Simulation summary

reaction RhO(Cp)* → Rh(Cp)* + O* on Rh(211) | harmonic transition-state theory on RPBE//rev-vdW-DF2 (remark: the barrier may be far too high, as the path may not begin at the reactant's lowest pose) | log10 of the backward rate constant in s⁻¹ (300 °C, per site at unit coverages) 6.6
gas-phase reaction AlMe2(OiPr) + H2O → AlMe2(OH) + iPrOH | transition-state theory on ωB97M(2)//PBE0-D3(BJ) (remark: not checked against measurements; the saddle lies below the separated products; the reactants first form a complex; the barrier from the reactants' complex may be much higher) | log10 of the rate per molecule in s⁻¹ under 100 Pa of the co-reactant (300 °C) 6.4 | log10 of the rate per molecule in s⁻¹ under 100 Pa of the co-reactant (400 °C) 5.8
surface reaction N$_2$(ads) → 2 N(ads) on Si-terminated PtSi(011) (lattice constants b < a < c) | RPBE//rev-vdW-DF2 (remark: a structure isn't fully relaxed; the surface itself rearranges; a much lower path may exist) | activation barrier from the adsorbed reactant 3.63 eV | energy of the transition state relative to the gas-phase reactant 3.67 eV
gaseous AsI, name: arsenic monoiodide | CCSD(T)//ωB97X-D3(BJ) (remark: not checked against measurements; probably a little low, as the bonds to iodine come out too short) | vertical electron affinity 1.36 eV | anion vertical detachment energy 1.50 eV
a-Si$_3$N$_4$ with 4.3 NH$_2$/nm² and 4.3 NH/nm², reaction Ru(chd)(CO)3 → RuC9H8O3(NH2)* (in which the surface's Si-N bond parts, with what it took from the surface in brackets; Ru(chd)(CO)3 = tricarbonyl(1,3-cyclohexadiene)ruthenium) at a full inhibitor layer of acetic acid (bound by AcOH + NH2* → C2H3O2* + NH3; 4.3 per nm²), less one molecule per cell,, lateral cell area 1.16 nm², under 10 Pa of gas | transition-state theory on optB88-vdW//r²SCAN+rVV10 (remark: not checked against measurements; its edge-sharing tetrahedra may be unusually reactive; one patch of a glass that a learned potential made; the slab has a lower form; with estimated vibrations) | Arrhenius activation energy of the reaction from the adsorbed state (250 °C) 1.45 eV | log10 of the rate constant of the reaction from the adsorbed state in s⁻¹ (250 °C) -3.1 | log10 of the reverse rate constant in s⁻¹ (250 °C) -1.2 | log10 of the forward rate per site in s⁻¹, ignoring the reverse reaction (250 °C) -8.7
IrO$_2$ adsorbed on the Ir(111) surface | rev-vdW-DF2 | zero-point energy change on adsorption 0.04 eV | net Bader charge on the adsorbate -0.38 e | work function change on adsorption (one adsorbate per 1.03 nm²) 0.24 eV | highest harmonic wavenumber of the adsorbate 911 cm-1
WSi2, (2 1 -3) surface, C11b structure, unreconstructed, vicinal to (110) | PBEsol (remark: not checked against measurements) | work function 4.3 eV
CuAl2 (I4/mcm), Al on Cu's site paired with one Cu vacancy | PBEsol (remark: not checked against measurements) | binding energy (positive if they attract) (Cu vacancy and Al on Cu's site) 0.06 eV
antipolar o-ZrO$_2$ (Pbca), polar-phase (001) in-plane lattice, ε$_∥$ = +1%, this phase in its lowest-energy epitaxial orientation | HSE06 on r²SCAN+rVV10 geometries (remark: not checked against measurements) | highest filled level relative to the polar Pca21 film's (aligned at the anions) -0.13 eV | lowest empty level relative to the polar Pca21 film's (aligned at the anions) -0.19 eV
AlHCp adsorbed on Al/Rh-terminated RhAl(110) | optB88-vdW//rev-vdW-DF2 (remark: the same calculation in rev-vdW-DF2 missed its lab check; some starts fell apart, so it may be short-lived) | formation energy (against Al(s), CH4(g) and H2(g)) 3.82 eV
reactant complex of the gas-phase reaction Al(CH3CH(CH3)O)(CH3)2 + Si(NH2)(OSiH3)3 → Al(NHSi(OSiH3)3)(CH3)2 + CH3CH(CH3)OH, singlet; second reactant: a molecular model of an amino group on oxide; surface modeled: silicon oxynitride | ωB97X-D3(BJ) | H-O distance (bond that the reaction forms) 3.25 Å | H-O Mayer bond order (bond that the reaction forms) 0.00
reaction Si2* → 2 Si* on Si-terminated C54-TiSi2(111) | rev-vdW-DF2 (remark: this method missed its lab check; the saddle has no imaginary mode on a rigid slab; the surface itself rearranges) | activation barrier from the adsorbed reactant 0.56 eV
CH3C(C)O adsorbed on Ru(10-15) | optB88-vdW//rev-vdW-DF2 (remark: the same calculation in rev-vdW-DF2 missed its lab check) | formation energy (against CH4(g), H2O(g) and H2(g)) 1.70 eV
amorphous WO$_3$ with 4.1 × 10¹⁴ OH/cm² (model of W native oxide), reaction C4H9S* + H2O → BuSH + OH* at a full inhibitor layer of butanethiol (bound by BuSH + OH* → C4H9S* + H2O; 4.1 per nm²), lateral cell area 1.46 nm², under 10 Pa of gas | transition-state theory on r²SCAN+rVV10 (remark: this method missed its lab check on layers' densities and losses; one patch of a glass that a learned potential made; with estimated vibrations) | Arrhenius activation energy of desorption of the gaseous product (250 °C) 0.44 eV | log10 of the prefactor of desorption of the gaseous product in s⁻¹ (250 °C) 16.4 | log10 of the rate constant of desorption of the gaseous product in s⁻¹ (250 °C) 12.2
wurtzite AlN doped with 25% Sc on the cation sites, (0001) film, biaxial strain ε = +3%, one quasi-random cation arrangement in an Al$_{36}$Sc$_{12}$N$_{48}$ cell | PBEsol (remark: not checked against measurements) | static permittivity perpendicular to c (at fixed strain) 10.07 | static permittivity along c (at fixed strain) 15.72
bare Mo(110) surface, reaction C2H5O* + H2O → EtOH + OH* at a full inhibitor layer of ethanol (bound by EtOH → C2H5O* + ½ H2; 5.9 per nm²), simulation cell cross-section 1.54 nm² | rev-vdW-DF2//r²SCAN+rVV10 (remark: r2SCAN+rVV10 missed its lab check on layers' densities and losses; a barrierless path may exist; includes a rearrangement of the surface; the reference surface relaxed to a lower form) | activation barrier (from the adsorbed state) 0.01 eV